DFT results

- BN (Fmm2), sheet, 3 layers: rev-vdW-DF2 cleavage energy 0.37 J/m2
- SnSeS (P1, no. 1), free-standing 2D crystal, 2L: PBE+D3(BJ) cleavage energy 0.35 J/m2
- As (Cmce), sheet, 1 layer: r2SCAN+D3(BJ) cleavage energy 0.46 J/m2
- 2H-TaS$_2$ (P6$_3$/mmc, no. 194), free-standing 2D crystal, 3L: PBE+D3(BJ) cleavage energy 0.55 J/m2